DFT results

Calculations on Fe3CoPt3Ni5 [Pmm2] (+3% biaxial strain in the (001) plane) with PET-OMat-S (machine-learned potential) yield an energy relative to the unstrained cell of 15.70 meV/atom and a mean in-plane stress, positive in tension of 6.428 GPa.